Computed values

| Compound | System | Method | Remark | Result |
|---|---|---|---|---|
| gas-phase reaction Si(CH3)3(N(CH3)2) + SiH(OSiH3)3 → Si(CH3)3(Si(OSiH3)3) + HN(CH3)2 | second reactant: a molecular model of a hydride; surface modeled: silica | transition-state theory with Eckart tunneling on ωB97M-V//ωB97X-D3(BJ) | not checked against measurements | log10 of the rate constant in cm³ molecule⁻¹ s⁻¹ (100 °C, high-pressure limit) -42.6; log10 of the rate constant in cm³ molecule⁻¹ s⁻¹ (200 °C, high-pressure limit) -37.0; log10 of the rate constant in cm³ molecule⁻¹ s⁻¹ (300 °C, high-pressure limit) -33.4; log10 of the rate constant in cm³ molecule⁻¹ s⁻¹ (400 °C, high-pressure limit) -30.8 |
| gas-phase reaction HfCl4 + SiF(OH)(OSiH3)2 → Hf(OSiF(OSiH3)2)Cl3 + HCl | second reactant: a molecular model of a silanol beside a fluoride; surface modeled: silica | transition-state theory with Eckart tunneling on PBE0-D3(BJ)//ωB97X-D3(BJ) | not checked against measurements; another of the model's groups binds in the highest saddle, which may lie too low; overstated, as the saddle lies below the reactants | log10 of the rate constant in cm³ molecule⁻¹ s⁻¹ (100 °C, high-pressure limit) -15.7; log10 of the rate constant in cm³ molecule⁻¹ s⁻¹ (200 °C, high-pressure limit) -15.9; log10 of the rate constant in cm³ molecule⁻¹ s⁻¹ (300 °C, high-pressure limit) -15.9; log10 of the rate constant in cm³ molecule⁻¹ s⁻¹ (400 °C, high-pressure limit) -15.9 |
| the gas-phase abstraction Ru(dmbd)(CO)3 + OH → Ru(CH3C(CH2)C(CH2)CH2)(CO)3 + H2O | dmbd: 2,3-dimethylbutadiene | transition-state theory with Eckart tunneling on PBE0-D3(BJ)//ωB97X-D3(BJ) | not checked against measurements | log10 of the rate constant in cm³ molecule⁻¹ s⁻¹ (100 °C, high-pressure limit) -11.0; log10 of the rate constant in cm³ molecule⁻¹ s⁻¹ (200 °C, high-pressure limit) -11.4; log10 of the rate constant in cm³ molecule⁻¹ s⁻¹ (300 °C, high-pressure limit) -11.6; log10 of the rate constant in cm³ molecule⁻¹ s⁻¹ (400 °C, high-pressure limit) -11.8 |
| metathesis reaction TaBr5 + SiH2Cl2 → TaHBr4 + SiHBrCl2 in the gas phase | - | transition-state theory with Eckart tunneling on ωB97M-V//ωB97X-D3(BJ) | not checked against measurements | log10 of the rate constant in cm³ molecule⁻¹ s⁻¹ (100 °C, high-pressure limit) -24.8; log10 of the rate constant in cm³ molecule⁻¹ s⁻¹ (200 °C, high-pressure limit) -22.8; log10 of the rate constant in cm³ molecule⁻¹ s⁻¹ (300 °C, high-pressure limit) -21.4; log10 of the rate constant in cm³ molecule⁻¹ s⁻¹ (400 °C, high-pressure limit) -20.5 |
| gas-phase protolysis Cu(hfac)(vtms) + HCl → Cu(vtms)Cl + Hhfac | Hhfac: hexafluoroacetylacetone (enol), hfac: hexafluoroacetylacetonate, vtms: vinyltrimethylsilane, SiC5H12 | transition-state theory with Eckart tunneling on r²SCAN-D4//ωB97X-D3(BJ) | the same calculation in ωB97M-V missed its lab check on rates | log10 of the rate constant in cm³ molecule⁻¹ s⁻¹ (100 °C, high-pressure limit) -14.3; log10 of the rate constant in cm³ molecule⁻¹ s⁻¹ (200 °C, high-pressure limit) -14.3; log10 of the rate constant in cm³ molecule⁻¹ s⁻¹ (300 °C, high-pressure limit) -14.2; log10 of the rate constant in cm³ molecule⁻¹ s⁻¹ (400 °C, high-pressure limit) -14.1 |
| the gas-phase ligand exchange RhCl3 + Al(C2H5)3 → Rh(C2H5)Cl2 + Al(C2H5)2Cl | - | transition-state theory with Eckart tunneling on PW6B95-D3(BJ)//ωB97X-D3(BJ) | not checked against measurements; in ωB97M-V at 300 °C it's limited by collisions, so only an upper bound; a ground state's spin is unsure; overstated, as the saddle lies below the reactants; the pair may be trapped as a complex | log10 of the rate constant in cm³ molecule⁻¹ s⁻¹ (100 °C, high-pressure limit) -9.6; log10 of the rate constant in cm³ molecule⁻¹ s⁻¹ (200 °C, high-pressure limit) -9.5; log10 of the rate constant in cm³ molecule⁻¹ s⁻¹ (300 °C, high-pressure limit) -9.5; log10 of the rate constant in cm³ molecule⁻¹ s⁻¹ (400 °C, high-pressure limit) -9.5 |
| gas-phase reaction CoCp(CO)2 + Si(OH)(NH2)3 → Co(OSi(NH2)3)(CO)2 + CpH | second reactant: a molecular model of a silanol on nitride; surface modeled: silicon nitride | transition-state theory with Eckart tunneling on PW6B95-D3(BJ)//ωB97X-D3(BJ) | not checked against measurements; another of the model's groups binds in the highest saddle, which may lie too low; needs a change of spin, so may be far slower | log10 of the rate constant in cm³ molecule⁻¹ s⁻¹ (100 °C, triplet path, high-pressure limit) -26.6; log10 of the rate constant in cm³ molecule⁻¹ s⁻¹ (200 °C, triplet path, high-pressure limit) -24.2; log10 of the rate constant in cm³ molecule⁻¹ s⁻¹ (300 °C, triplet path, high-pressure limit) -22.6; log10 of the rate constant in cm³ molecule⁻¹ s⁻¹ (400 °C, triplet path, high-pressure limit) -21.4 |
| gas-phase abstraction Ru(EtCp)(dmpd) + OH → Ru(CH3C(CH2)CHC(CH2)CH2)(EtCp) + H2O | dmpd: 2,4-dimethylpentadienyl | transition-state theory with Eckart tunneling on ωB97M-V//ωB97X-D3(BJ) | not checked against measurements; part of the path wasn't followed, so the barrier may be higher; overstated, as the saddle lies below the reactants | log10 of the rate constant in cm³ molecule⁻¹ s⁻¹ (100 °C, high-pressure limit) -11.9; log10 of the rate constant in cm³ molecule⁻¹ s⁻¹ (200 °C, high-pressure limit) -12.2; log10 of the rate constant in cm³ molecule⁻¹ s⁻¹ (300 °C, high-pressure limit) -12.4; log10 of the rate constant in cm³ molecule⁻¹ s⁻¹ (400 °C, high-pressure limit) -12.5 |
| gas-phase protolysis WH2Cp2 + N2H4 → WH(NH2NH)Cp2 + H2 | - | transition-state theory with Eckart tunneling on PW6B95-D3(BJ)//ωB97X-D3(BJ) | the same calculation in ωB97M-V missed its lab check on rates | log10 of the rate constant in cm³ molecule⁻¹ s⁻¹ (100 °C, high-pressure limit) -49.7; log10 of the rate constant in cm³ molecule⁻¹ s⁻¹ (200 °C, high-pressure limit) -42.1; log10 of the rate constant in cm³ molecule⁻¹ s⁻¹ (300 °C, high-pressure limit) -37.2; log10 of the rate constant in cm³ molecule⁻¹ s⁻¹ (400 °C, high-pressure limit) -33.7 |
| vapor-phase abstraction reaction of SnCl4 with hydrogen atoms producing SnCl3 and HCl | - | transition-state theory with Eckart tunneling on PW6B95-D3(BJ)//ωB97X-D3(BJ) | - | log10 of the rate constant in cm³ molecule⁻¹ s⁻¹ (100 °C, high-pressure limit) -12.3; log10 of the rate constant in cm³ molecule⁻¹ s⁻¹ (200 °C, high-pressure limit) -11.8; log10 of the rate constant in cm³ molecule⁻¹ s⁻¹ (300 °C, high-pressure limit) -11.4; log10 of the rate constant in cm³ molecule⁻¹ s⁻¹ (400 °C, high-pressure limit) -11.2 |
| gas-phase oxidative addition Ru(cymene) + H2O → RuH(cymene)(OH) | cymene: p-cymene | transition-state theory with Eckart tunneling on ωB97M-V//ωB97X-D3(BJ) (ωB97X-V for some structures) | this method missed its lab check on rates; needs a change of spin, so may be far slower; may be far slower at low pressure | log10 of the rate constant in cm³ molecule⁻¹ s⁻¹ (100 °C, triplet path, high-pressure limit) -18.9; log10 of the rate constant in cm³ molecule⁻¹ s⁻¹ (200 °C, triplet path, high-pressure limit) -17.8; log10 of the rate constant in cm³ molecule⁻¹ s⁻¹ (300 °C, triplet path, high-pressure limit) -17.0; log10 of the rate constant in cm³ molecule⁻¹ s⁻¹ (400 °C, triplet path, high-pressure limit) -16.5 |
| gas-phase reaction Al(CH3CH(CH3)O)(CH3)2 + SiH(NH2)3 → AlH(CH3CH(CH3)O)(CH3) + Si(CH3)(NH2)3 | second reactant: a molecular model of a hydride on nitride; surface modeled: silicon nitride | transition-state theory with Eckart tunneling on ωB97M-V//ωB97X-D3(BJ) | not checked against measurements; the pair has a much lower bound form, so the molecule may stay on the site instead; another of the model's groups binds in the highest saddle, which may lie too low | log10 of the rate constant in cm³ molecule⁻¹ s⁻¹ (100 °C, high-pressure limit) -24.1; log10 of the rate constant in cm³ molecule⁻¹ s⁻¹ (200 °C, high-pressure limit) -22.8; log10 of the rate constant in cm³ molecule⁻¹ s⁻¹ (300 °C, high-pressure limit) -21.9; log10 of the rate constant in cm³ molecule⁻¹ s⁻¹ (400 °C, high-pressure limit) -21.3 |
| gas-phase silylation reaction NbF5 + SiH4 → Nb(SiH3)F4 + HF | - | transition-state theory with Eckart tunneling on r²SCAN-D4//ωB97X-D3(BJ) | not checked against measurements | log10 of the rate constant in cm³ molecule⁻¹ s⁻¹ (100 °C, high-pressure limit) -35.5; log10 of the rate constant in cm³ molecule⁻¹ s⁻¹ (200 °C, high-pressure limit) -30.7; log10 of the rate constant in cm³ molecule⁻¹ s⁻¹ (300 °C, high-pressure limit) -27.5; log10 of the rate constant in cm³ molecule⁻¹ s⁻¹ (400 °C, high-pressure limit) -25.2 |
| gas-phase proton-transfer reaction Ga(CH3)3 + HI → Ga(CH3)2I + CH4 | - | transition-state theory with Eckart tunneling on ωB97M-V//ωB97X-D3(BJ) | this method missed its lab check on rates | log10 of the rate constant in cm³ molecule⁻¹ s⁻¹ (100 °C, high-pressure limit) -16.6; log10 of the rate constant in cm³ molecule⁻¹ s⁻¹ (200 °C, high-pressure limit) -15.9; log10 of the rate constant in cm³ molecule⁻¹ s⁻¹ (300 °C, high-pressure limit) -15.3; log10 of the rate constant in cm³ molecule⁻¹ s⁻¹ (400 °C, high-pressure limit) -14.9 |
| gas-phase oxidative-addition pathway from RhCl(CO) + CH3CH2I to Rh(C2H5)ClI(CO) | - | transition-state theory with Eckart tunneling on PBE0-D3(BJ)//ωB97X-D3(BJ) | the same calculation in ωB97M-V missed its lab check on rates; needs a change of spin, so may be far slower; overstated, as the saddle lies below the reactants; may be far slower at low pressure; backside and radical paths weren't searched | log10 of the rate constant in cm³ molecule⁻¹ s⁻¹ (100 °C, singlet path, high-pressure limit) -10.1; log10 of the rate constant in cm³ molecule⁻¹ s⁻¹ (200 °C, singlet path, high-pressure limit) -10.9; log10 of the rate constant in cm³ molecule⁻¹ s⁻¹ (300 °C, singlet path, high-pressure limit) -11.5; log10 of the rate constant in cm³ molecule⁻¹ s⁻¹ (400 °C, singlet path, high-pressure limit) -12.0 |
| gas-phase protolysis Ru(EtCp)(dmpd) + CH3OH → Ru(CH3O)(EtCp) + Hdmpd | Hdmpd: 2,4-dimethyl-1,3-pentadiene, dmpd: 2,4-dimethylpentadienyl | transition-state theory with Eckart tunneling on r²SCAN-D4//ωB97X-D3(BJ) | the same calculation in ωB97M-V missed its lab check on rates | log10 of the rate constant in cm³ molecule⁻¹ s⁻¹ (100 °C, high-pressure limit) -29.0; log10 of the rate constant in cm³ molecule⁻¹ s⁻¹ (200 °C, high-pressure limit) -24.2; log10 of the rate constant in cm³ molecule⁻¹ s⁻¹ (300 °C, high-pressure limit) -21.1; log10 of the rate constant in cm³ molecule⁻¹ s⁻¹ (400 °C, high-pressure limit) -19.3 |
| gas-phase reaction MoO2Br2 + Si(NH2)(OSiH3)3 → MoO(NHSi(OSiH3)3)(OH)Br2 | second reactant: a molecular model of an amino group on oxide; surface modeled: silicon oxynitride | transition-state theory with Eckart tunneling on PW6B95-D3(BJ)//ωB97X-D3(BJ) | not checked against measurements; another of the model's groups binds in the highest saddle, which may lie too low | log10 of the rate constant in cm³ molecule⁻¹ s⁻¹ (100 °C, high-pressure limit) -27.9; log10 of the rate constant in cm³ molecule⁻¹ s⁻¹ (200 °C, high-pressure limit) -25.9; log10 of the rate constant in cm³ molecule⁻¹ s⁻¹ (300 °C, high-pressure limit) -24.5; log10 of the rate constant in cm³ molecule⁻¹ s⁻¹ (400 °C, high-pressure limit) -23.5 |
| protonolysis channel of the gas-phase RhCl(CO)2 + CH3CH(CH3)OH reaction leading to Rh(CH3CH(CH3)O)(CO)2 + HCl | - | transition-state theory with Eckart tunneling on ωB97M-V//ωB97X-D3(BJ) | this method missed its lab check on rates | log10 of the rate constant in cm³ molecule⁻¹ s⁻¹ (100 °C, high-pressure limit) -19.6; log10 of the rate constant in cm³ molecule⁻¹ s⁻¹ (200 °C, high-pressure limit) -18.8; log10 of the rate constant in cm³ molecule⁻¹ s⁻¹ (300 °C, high-pressure limit) -18.3; log10 of the rate constant in cm³ molecule⁻¹ s⁻¹ (400 °C, high-pressure limit) -17.9 |
| the gas-phase silylation WH2Cp2 + Si2H6 → WH(SiH3)Cp2 + SiH4 | - | transition-state theory with Eckart tunneling on r²SCAN-D4//ωB97X-D3(BJ) | not checked against measurements; a lower saddle may exist | log10 of the rate constant in cm³ molecule⁻¹ s⁻¹ (100 °C, high-pressure limit) -38.4; log10 of the rate constant in cm³ molecule⁻¹ s⁻¹ (200 °C, high-pressure limit) -33.3; log10 of the rate constant in cm³ molecule⁻¹ s⁻¹ (300 °C, high-pressure limit) -30.0; log10 of the rate constant in cm³ molecule⁻¹ s⁻¹ (400 °C, high-pressure limit) -27.6 |
| bimolecular gas-phase abstraction step SiH3 + AlF3 → SiH3F + AlF2 | - | transition-state theory with Eckart tunneling on r²SCAN-D4//ωB97X-D3(BJ) | - | log10 of the rate constant in cm³ molecule⁻¹ s⁻¹ (100 °C, high-pressure limit) -12.8; log10 of the rate constant in cm³ molecule⁻¹ s⁻¹ (200 °C, high-pressure limit) -12.8; log10 of the rate constant in cm³ molecule⁻¹ s⁻¹ (300 °C, high-pressure limit) -12.7; log10 of the rate constant in cm³ molecule⁻¹ s⁻¹ (400 °C, high-pressure limit) -12.7 |
| gas-phase oxidative-addition pathway from PtCl2(CO) + HCl to PtHCl3(CO) | - | transition-state theory with Eckart tunneling on CCSD(T)//ωB97X-D3(BJ) | the same calculation in ωB97M-V missed its lab check on rates; may be far slower at low pressure; its basis overbinds saddles with such heavy atoms, so the barrier is probably too low | log10 of the rate constant in cm³ molecule⁻¹ s⁻¹ (100 °C, high-pressure limit) -14.5; log10 of the rate constant in cm³ molecule⁻¹ s⁻¹ (200 °C, high-pressure limit) -14.2; log10 of the rate constant in cm³ molecule⁻¹ s⁻¹ (300 °C, high-pressure limit) -14.0; log10 of the rate constant in cm³ molecule⁻¹ s⁻¹ (400 °C, high-pressure limit) -13.8 |
| metathesis reaction AlH(CH3)2 + SiH2Cl2 → Al(CH3)2Cl + SiH3Cl in the gas phase | - | transition-state theory with Eckart tunneling on r²SCAN-D4//ωB97X-D3(BJ) | not checked against measurements; overstated, as the saddle lies below the reactants | log10 of the rate constant in cm³ molecule⁻¹ s⁻¹ (100 °C, high-pressure limit) -12.7; log10 of the rate constant in cm³ molecule⁻¹ s⁻¹ (200 °C, high-pressure limit) -13.1; log10 of the rate constant in cm³ molecule⁻¹ s⁻¹ (300 °C, high-pressure limit) -13.4; log10 of the rate constant in cm³ molecule⁻¹ s⁻¹ (400 °C, high-pressure limit) -13.5 |
| gas-phase proton-transfer reaction Ir(CH2CHCH2)(CO)3 + HI → IrI(CO)3 + CH3CHCH2 | - | transition-state theory with Eckart tunneling on ωB97M-V//ωB97X-D3(BJ) | this method missed its lab check on rates; part of the path wasn't followed, so the barrier may be higher | log10 of the rate constant in cm³ molecule⁻¹ s⁻¹ (100 °C, high-pressure limit) -18.6; log10 of the rate constant in cm³ molecule⁻¹ s⁻¹ (200 °C, high-pressure limit) -17.5; log10 of the rate constant in cm³ molecule⁻¹ s⁻¹ (300 °C, high-pressure limit) -16.8; log10 of the rate constant in cm³ molecule⁻¹ s⁻¹ (400 °C, high-pressure limit) -16.3 |
| gas-phase oxidative-addition pathway from Ir(CH2CHCH2)(CO)2 + SiH2Cl2 to IrH(CH2CHCH2)(SiHCl2)(CO)2 | - | transition-state theory with Eckart tunneling on PBE0-D3(BJ)//ωB97X-D3(BJ) | the same calculation in ωB97M-V missed its lab check on rates; overstated, as the saddle lies below the reactants; may be far slower at low pressure | log10 of the rate constant in cm³ molecule⁻¹ s⁻¹ (100 °C, high-pressure limit) -14.4; log10 of the rate constant in cm³ molecule⁻¹ s⁻¹ (200 °C, high-pressure limit) -14.6; log10 of the rate constant in cm³ molecule⁻¹ s⁻¹ (300 °C, high-pressure limit) -14.7; log10 of the rate constant in cm³ molecule⁻¹ s⁻¹ (400 °C, high-pressure limit) -14.7 |